First-principles data

formula	symmetry	system	method	result
SnSi5	P3m1, #156	(11-20)-oriented surface, H-terminated 7.9 Å slab	HSEsol	computed band gap 1.74 eV
InGaO3	R3c, #161	(11-20)-oriented surface, slab thickness = 10.5 Å	PBEsol	mean distance to the nearest neighbour 1.940 Å; distance between the film's outermost nuclei 9.701 Å; shortest distance between two atoms 1.834 Å
double perovskite Cs2AgInF6	Fm-3m	-	HSE06@PBE	computed smallest direct gap 4.026 eV
4H-GaSe	-	two-dimensional crystal, 2-layer stack	MACE-MPA-0+D3(BJ) (machine-learned potential)	cleavage energy 0.34 J/m²